DFT results

hcp Au in P63/mmc (+1% uniaxial strain along [11-20]) was studied in r²SCAN, where its electronic DOS in a window of about ±0.2 eV centered on the Fermi energy equals 0.279 states/eV per atom and its mean carrier speed at the Fermi energy equals 13.97 10⁵ m/s.